## monoclinic Ag2 Au1 Ba4 (#12)
r2SCAN-L results
density of states within about 0.2 eV of the Fermi level: 0.749 states/eV per atom

## Ag2CuSbTe4 (I-42m), (100) surface, 15.5 Å film
r²SCAN results
density of states within about 0.2 eV of the Fermi level: 0.458 states/eV per atom

## LaRh4In6 (I-42m), (001) surface, 14.9 Å film
r²SCAN results
density of states within about 0.2 eV of the Fermi level: 0.497 states/eV per atom

## rhombohedral C1 Y3 (#166), (112̄0) surface plane, 8.9 Å thick film
optB88-vdW results
density of states within about 0.2 eV of the Fermi level: 1.131 states/eV per atom

## tetragonal C2 Cr1 Nb2 W1 (#99)
HSE06 results
density of states within about 0.2 eV of the Fermi level: 0.447 states/eV per atom

## tetragonal Ba1 Ca1 Zn1 (#123), (1 1 0) surface plane, 10.9 Å thick film
r2SCAN+SOC results
density of states within about 0.2 eV of the Fermi level: 1.007 states/eV per atom

## Zr2InAl (I4/mmm), (100) surface, 6.5 Å film
PBEsol results
density of states within about 0.2 eV of the Fermi level: 1.042 states/eV per atom

## monoclinic Ga1 Ni1 Pt1 (#12), (1 0 0) surface plane, 12.0 Å thick film
HSE06 results
density of states within about 0.2 eV of the Fermi level: 0.432 states/eV per atom